First-principles data

| formula | case | method | remark | dissociation energy at 0 K [eV] |
|---|---|---|---|---|
| gas-phase dissociation SeMe(OSiMe3)⁻ → Se(OSiMe3)⁻ + CH3 | - | ωB97M-V//ωB97X-D3(BJ) | not checked against measurements | 1.26 |
| gas-phase dissociation AsCl2(hmds)⁻ → AsCl2 + hmds⁻ | hmds: bis(trimethylsilyl)amido | ωB97M-V//ωB97X-D3(BJ) | not checked against measurements | 2.26 |